[DFT (r2SCAN)] ZnPtBa in P6₃/mmc: wavenumber of the lowest-lying optical phonon at the Brillouin zone centre (negative if imaginary) = 48.33 1/cm
[DFT (r2SCAN)] CuIn in P6₃/mmc, pressure: 10 GPa: wavenumber of the lowest-lying optical phonon at the Brillouin zone centre (negative if imaginary) = 124.8 1/cm
[PET-MAD-S 1.6 (machine-learned potential)] In₅As₄Sb in R3m, uniaxially strained by -0.75% along [112̄0]: wavenumber of the lowest-lying optical phonon at the Brillouin zone centre (negative if imaginary) = 28.30 1/cm
[DFT (PBEsol)] ilmenite-type MgSiO₃, uniaxially strained by +3% along [0001]: wavenumber of the lowest-lying optical phonon at the Brillouin zone centre (negative if imaginary) = 259.6 1/cm, directionally averaged lattice thermal conductivity κ_L at 300 K = 19.31 W/m-K, κ_lat ⊥ c at 300 K = 22.08 W/m-K, lattice thermal conductivity in the c direction at 300 K = 13.78 W/m-K, direction-averaged lattice contribution to the thermal conductivity at 300 K with every element isotopically pure = 19.62 W/m-K [measured: unstrained MgSiO3 (enstatite, Pbca): thermal conductivity 4.5 W/(m K) (298 K, average of literature measurements, mostly 20-35 C), thermal conductivity 4.47 W/(m K) (293 K), thermal conductivity 4.34 W/(m K) (293 K)]
[DFT (LDA)] Cu₃NaSe₂ in P3̄m1 (remark: doubtful: it relaxed to a cell whose proportions differ from the given one's by over 8%): wavenumber of the lowest-lying optical phonon at the Brillouin zone centre (negative if imaginary) = -34.39 1/cm
[HSE12] Cd₃BeTeS₃ in R3m: wavenumber of the lowest-lying optical phonon at the Brillouin zone centre (negative if imaginary) = 49.08 1/cm
[PET-OMAD-S (machine-learned potential)] PdKNaH₂ in I4mm: wavenumber of the lowest-lying optical phonon at the Brillouin zone centre (negative if imaginary) = 101.2 1/cm
[DFT (PBEsol)] Rb2SCl4IBr in I4mm: wavenumber of the lowest-lying optical phonon at the Brillouin zone centre (negative if imaginary) = 19.10 1/cm, average ε_∞ = 4.729, directionally averaged long-wavelength refractive index = 2.175